Computed values

According to r2SCAN (VASP, relaxed), substitutional B on Si site 4 of plane 4, with 4 Si nearest neighbors, in sample 9 of an amorphous Ti0.50Si0.50 contact to Si has a segregation energy from the bulk of -0.736 eV, a shift of the electron barrier of 0.476 eV and a volume added by the dopant of -13.3 Å³.
According to PET-MAD (a learned potential), a (10-13) grain boundary in Ru has a boundary energy of 0.623 J/m² and an excess volume of 0.125 Å.
At the r2SCAN (VASP, relaxed) level, Al substituting for Si in plane 4 (site 6, 4 Si neighbors) at the a-Ti0.50Si0.50/Si interface, wide sample 6 shows a segregation energy from the bulk of -0.58 eV, a shift of the electron barrier of 0.371 eV and a volume added by the dopant of 3.52 Å³.
According to kinetic Monte Carlo on BEEF-vdW (Quantum ESPRESSO), oxygen on the (111) face of silver after a 1000-langmuir dose of O2 at 250 K has an oxygen coverage of 0.00 ML.
At the a tunnelling model on r2SCAN (VASP, relaxed, force limit: 0.01) level, substitutional P on Si site 1 of plane 5, with 4 Si nearest neighbors, in sample 1 of an amorphous Ti0.33Si0.67 contact to Si shows a log10 of the contact resistivity in Ω cm² of -9.55.
At the r²SCAN level, the sulfur atom replacing silicon at film site 1, with 2 titanium and 4 silicon neighbours, in wide sample 4 of an amorphous Ti0.50Si0.50 contact to silicon shows a volume added by the dopant of 4.56 Å³, an energy left once the dopant is taken out of -0.020 eV and a volume change left once the dopant is taken out, in size of 2.0 Å³.
At the PET-MAD (a learned potential) level, Ge hopping along Si³⁺-Se(for O)-Si⁴⁺ at a Si(110)/SiO2 interface, model A (across 1: Si-O-Si 125°) at +4.0% strain shows an energy change in the hop of -2.13 eV and a migration barrier of 0.825 eV.
According to HSE06, the sodium migration step along an O-Si⁴⁺-O unit with 116° and 148° Si-O-Si bridges in the amorphous SiO2 network (structure D, around site 18) has a formation energy relative to the atom in crystalline Si of -2.10 eV, an energy change in the hop of 0.433 eV and a migration barrier of 3.71 eV.
According to a tunnelling model on HSE06 (our DFT code, unrelaxed), substitutional As on Si site 4 of plane 4, with 4 Si nearest neighbors, in sample 14 of an amorphous Ti0.50Si0.50 contact to Si has a log10 of the contact resistivity in Ω cm² of -9.53.
According to r2SCAN (VASP, relaxed), the Al_Si defect coordinated to 2 Ge and 2 Si at site 1 in plane 5 of Si0.5Ge0.5/a-Ti0.50(Si,Ge)0.50 junction sample 2 has a segregation energy from the bulk of -0.314 eV, a shift of the electron barrier of 0.873 eV and a volume added by the dopant of 1.28 Å³.
At the r2SCAN (our DFT code, on a learned potential's structure) level, a Σ13 coincidence site lattice boundary on the (320) plane in copper shows a specific resistance of 0.1254 fΩ m².
According to r2SCAN (VASP, relaxed), substitutional S on Ge site 8 (1 Ti, 1 Ge and 2 Si neighbors) in plane 2 of the amorphous Ti0.50(Si,Ge)0.50/Si0.5Ge0.5 contact (wide sample 1) has a segregation energy from the bulk of -1.84 eV, a shift of the electron barrier of -0.185 eV and a volume added by the dopant of 8.91 Å³.
According to PET-MAD (a learned potential, unrelaxed), Sn for Si in plane 5 (site 4, with 4 Si as neighbours) at a contact of amorphous Ti0.33Si0.67 on Si, sample 4 has a segregation energy from the bulk of -0.0997 eV.
At the PET-MAD (a learned potential) level, interfacial K migration in Si(111)/SiO2 at ε = -2.4% (model A, O–Si⁴⁺–O path around site 5, θ(Si–O–Si) = 124° and 117°) shows a formation energy relative to the atom in crystalline Si of -5.05 eV and an energy change in the hop of -1.52 eV.
At the RPA (GPAW) level, oxygen on Ir(111) at +3% strain shows a O adsorption energy at 1/4 ML of -1.78 eV.
At the r²SCAN level, substitutional P on Si site 4 of plane 2, with 4 Si nearest neighbors, in sample 2 of an amorphous Pt0.50Si0.50 contact to Si shows a volume added by the dopant of 0.183 Å³, an energy left once the dopant is taken out of 0.00028 eV and a volume change left once the dopant is taken out, in size of 0.061 Å³.
According to OrbMol (a learned potential, on PBE0 structures), Ge(NH2)(CH3) insertion into H3C-SiH3 has an insertion barrier of 131.66 kJ/mol and a reaction energy of -74.14 kJ/mol.
At the a tunnelling model on r2SCAN (VASP, relaxed) level, Se for Si in the film (site 8, with 8 Ti and 1 Si as neighbours) at a contact of amorphous Ti0.50Si0.50 on Si, sample 7 shows a log10 of the contact resistivity in Ω cm² of -9.20.
According to PET-MAD (a learned potential, unrelaxed), Ga for Si in the film (site 4, with 6 Ti and 2 Si as neighbours) at a contact of amorphous Ti0.50Si0.50 on Si, sample 15 has a segregation energy from the bulk of -0.186 eV.
According to r2SCAN (our DFT code), O_ads on (111)-oriented Pt has a O adsorption energy at 1/4 ML of -1.36 eV, a O adsorption energy from 1/4 to 1/2 ML of -0.753 eV, a change in work function at 1/4 ML of 0.15 eV and a upright O vibration at 1/4 ML of 464 cm⁻¹.
At the PET-MAD (a learned potential) level, a Σ5(210) grain boundary in Cu with S in hole 1 and its roomy atom taken out and its tight atom taken out, in a 4-fold cell shows a segregation energy per defect of -0.528 eV and an excess volume of 0.659 Å.
At the PET-MAD (a learned potential) level, Al migration along O–Si⁴⁺–O at the Si(111)/SiO2 interface (model A, site 3, Si–O–Si angles 117° and 130°) shows a formation energy relative to the atom in crystalline Si of 2.39 eV and an energy change in the hop of -0.329 eV.
At the r2SCAN (VASP, relaxed) level, substitutional As on Si site 7, coordinated by 7 Ti, 2 Ge and 1 Si, in the amorphous layer at the Ti0.50(Si,Ge)0.50/Si0.5Ge0.5 interface (wide sample 3) shows a segregation energy from the bulk of -1.08 eV, a shift of the electron barrier of -0.0107 eV and a volume added by the dopant of 5.44 Å³.
According to PET-MAD (a learned potential), oxygen on W(110) at +6% strain has a O adsorption energy at 1/4 ML of -5.01 eV, a O adsorption energy from 1/4 to 1/2 ML of -5.02 eV, a O adsorption energy from 1/2 to 1 ML of -4.48 eV and a upright O vibration at 1/4 ML of 452 cm⁻¹.